1. bare W(110) slab, tetrakis(dimethylamido)hafnium adsorbed on a full inhibitor layer of hexafluoroacetylacetone (enol) (bound by Hhfac → C5HO2F6* + ½ H2; 2.0 per nm²), less one molecule per cell,, surface cell area 1.48 nm², p = 10 Pa: transition-state theory on rev-vdW-DF2//r2SCAN+rVV10 (remark: not checked against measurements; with estimated vibrations) log10 θ_eq of the intact molecule at 250 °C, neglecting reactions -7.5
2. non-crystalline SiO2 with 4.1 surface OH groups per square nanometer, dicarbonyl(cyclopentadienyl)(ethyl)ruthenium adsorbed on a full inhibitor layer of (dimethylamino)trimethylsilane (bound by SiMe3(NMe2) + H* → SiC3H9* + C2H7N; 2.8 per nm²), surface cell area 1.45 nm², p = 10 Pa: transition-state theory on rev-vdW-DF2//r2SCAN+rVV10 (remark: not checked against measurements; one patch of a glass that a learned potential made; the slab has a lower form; with estimated vibrations) log10 θ_eq of the intact molecule at 250 °C, neglecting reactions -10.2
3. pristine TiN(100), trimethylindium adsorbed, surface cell area 1.16 nm², p = 10 Pa: transition-state theory on optB88-vdW//r2SCAN+rVV10 (remark: not checked against measurements) log10 θ_eq of the intact molecule at 250 °C, neglecting reactions -2.6
4. bare WC(0001), ending in W, (dimethylamino)trimethylsilane adsorbed, 0.88 nm² cell, gas at 10 Pa: transition-state theory on r2SCAN+rVV10 (remark: not checked against measurements; a lower, reacted state exists) log10 θ_eq of the intact molecule at 250 °C, neglecting reactions -2.8